Calculated properties

formula	symmetry	case	theory	remark	result
Hf0.5Zr0.5O2 (Pca2₁) doped with Ti at 18.8% of the cation sublattice	-	zero stress, one Hf13Zr13Ti6O64 special quasirandom structure (SQS)	r2SCAN+rVV10	-	volume per cation 32.72 Å³; average anion off-centering along the polar direction, relative to the fluorite sites 0.265 angstrom
titanium aluminum nitride (TiAlN2)	No. 141	Mn interstitial migration, ordered alloy	r²SCAN	-	net Bader charge of the Mn atom in the transition state 0.30 e; local magnetic moment on Mn in the transition state 1.87 μB; defect relaxation volume in the saddle-point configuration 18.5 Å³; shortest Mn–N separation in the transition-state geometry 1.83 angstrom; shortest Mn–Al separation in the transition-state geometry 1.99 angstrom; shortest Mn–Ti separation in the transition-state geometry 2.08 angstrom
low-density amorphous InGaZnO4 (5.24 g/cm³)	-	O atom (bonded to 1 In, 1 Ga and 2 Zn; 2.58 Å from the defect) at an O vacancy (charge +2; the missing O was bonded to 2 Ga and 1 Zn; nearest metals Zn at 1.7 Å, Ga at 2.6 Å, Ga at 2.8 Å, Ga at 3.6 Å and Ga at 3.7 Å)	LAK on r2SCAN geometries	such values missed their lab check; a learned potential made the glass; includes a lasting rearrangement of the glass	¹⁷O C_Q 2.57 MHz
*CH3C(CH3)O → *CH3CCH3 + *O over W(110)	-	-	r2SCAN+rVV10//rev-vdW-DF2	the same calculation in rev-vdW-DF2 missed its lab check	intrinsic activation energy of the surface step, from the adsorbed reactant 0.21 eV; energy of the activated complex relative to the reactant in the gas phase -2.04 eV
Al(CH3)2ClF* → Al(CH3)2Cl* + F* on the Al-terminated RuAl(100) surface	-	-	r2SCAN+rVV10//rev-vdW-DF2	the same calculation in rev-vdW-DF2 missed its lab check	intrinsic activation energy of the surface step, from the adsorbed reactant 0.55 eV
adsorbate-free Co(0001)	-	O atom (bonded to O, and to 2 Co of the surface) of intact adsorbed O2, surface coverage 1.19 nm⁻²	r2SCAN ΔSCF on r2SCAN+rVV10 geometries	at best metastable, as a reacted form is lower	BE(O 1s) relative to the Fermi edge with single-line experimental calibration 530.75 eV
bulk SnO2 (P42/mnm) in which F substitutes for 3.12 mol% of the O (dopant density 1.7×10²¹ cm⁻³)	-	neutral dopants on a regular lattice, r2SCAN cell of the dopant-free crystal, SOC off	LAK on r2SCAN geometries	not checked against measurements	EF − EC (rigid-band approximation, undoped host at the same electron concentration) 1.537 eV; rigid-band density of states at the Fermi level of the undoped host at the same electron concentration 2.3e+21 per eV per cm³
wurtzite AlN alloyed with Sc at 16.7% of the cation sites	-	(0001) film, εxx = εyy = 0%, single SQS cell (Al40Sc8N48)	DFT-LDA	the same calculation in r2SCAN+rVV10 missed its lab check	electronic dielectric constant in the basal plane 4.91; out-of-plane optical dielectric constant (parallel to c) 5.17
oxygen vacancy near the a-SiO2/a-InGaZnO4 interface (model 2)	-	3.2 Å into the amorphous InGaZnO4 from interface 1, total charge +2, reaction: H in the O vacancy + H on a nearby anion → the vacancy + H2	r²SCAN	one path at one site in one model; the products have a lower arrangement; the end differs between HSE06 and r2SCAN; not checked against measurements	Ea,rev 0.18 eV; reaction energy 1.81 eV
bare, unpassivated (0001) surface of the α polymorph of Al2O3	-	surface O atom (bonded to 3 Al, and to Si of the adsorbate; level with the adsorbate-free surface's top heavy atom) beside reacted trisilylamine (split into H8NSi3 (on Al and O) and H (on Al)), surface coverage 0.73 nm⁻²	HSE06 ΔSCF on r2SCAN+rVV10 geometries	its lab check passed, but had no case like this; other products may be lower	O 1s core ionization energy (relative to the vacuum level of the surface with no adsorbate, calibrated using one experimental peak) 535.57 eV; O 1s binding energy shift relative to the substrate peak 0.33 eV
N + Tl system (two neutral atoms in free space)	-	lowest electronic state found, relative to the separated-atom limit	scalar-relativistic CCSD(T)	not checked against measurements; lacks spin-orbit coupling, which matters here	pair potential V(r) at r = 0.8 Å 172.7 eV; pair potential V(r) at r = 0.9 Å 105.5 eV; pair potential V(r) at r = 1 Å 65.18 eV; pair potential V(r) at r = 1.1 Å 40.11 eV; pair potential V(r) at r = 1.2 Å 24.32 eV; pair potential V(r) at r = 1.3 Å 14.37 eV
4H-silicon carbide	-	Ga interstitial migration, path: the lowest for long-range travel within one plane, charge +3	r²SCAN	a rival form or path lies close; not checked against measurements	activation volume for migration (positive when the barrier increases with pressure) 1.7 Å³; slope of migration energy vs. tensile biaxial strain in the (001) plane 74 meV/%; lower limit over orientations of the slope of hopping barrier versus tensile strain, uniaxial loading along [100] 0 meV/%; upper limit over orientations of the slope of hopping barrier versus tensile strain, uniaxial loading along [100] 60 meV/%
*BF3 → *BF2 + *F over Ir(211)	-	-	harmonic transition-state theory on optB88-vdW//rev-vdW-DF2	the same calculation in rev-vdW-DF2 missed its lab check on barriers	log10 of the rate constant of the forward reaction in s⁻¹ at 200 °C 7.8; log10 of the rate constant of the forward reaction in s⁻¹ at 300 °C 8.4; log10 of the rate constant of the forward reaction in s⁻¹ at 400 °C 8.9; base-10 logarithm of the per-site reverse rate constant in s⁻¹ at 300 °C and unit coverages 9.9; log10 of the probability of reaction per surface impingement from the gas at 300 °C -3.7
the gas-phase dissociation Zr(OMe)4 → Zr(OMe)3 + OCH3	-	-	r2SCAN-D4//ωB97X-D3(BJ)	not checked against measurements	BDE at 0 K 4.60 eV
splitting of the silicon model compound Si(OH)F2-SiH3 at the Si-Si bond by the OH⁻ anion in water	-	with 3 extra explicit water molecules and 1 M etchant, via an associative route	ωB97M-V/SMD//B3LYP-D4	this method missed its lab check	reactant complex (RC) electronic energy relative to infinitely separated reactants -102.5 kJ/mol; ΔE_elec of TS1 (Si–O formation, 2 H transfers) vs. separated reactants -55.7 kJ/mol; electronic energy change on forming the intermediate adduct from the isolated reactants -132.2 kJ/mol; electronic energy of the second transition state relative to the separated reactants (Si-Si breaks and H transfer) -70.7 kJ/mol; ΔE_elec of the product complex vs. separated reactants -240.0 kJ/mol
MoCl5/SiH3Cl thermal ALD of Mo3Si (MoCl5 dosed first) on Si-terminated Mo3Si(110)	-	doses: 10 Pa for 2 s then 100 Pa for 10 s, with 5 s purges	a mean-field microkinetic model on optB88-vdW//rev-vdW-DF2 (worse than guessing on published processes)	this model missed its lab check; some by-products' volatility is assumed; no growth of Mo3Si; that may be false, as this functional puts deposition too far uphill; the amount may depend on the film's assumed reach; a gap in growth may be false, as a full layer can jam in the model	net per-cycle Mo growth at 100 °C 0.044 atoms/nm²; net per-cycle Si growth at 100 °C 0.088 atoms/nm²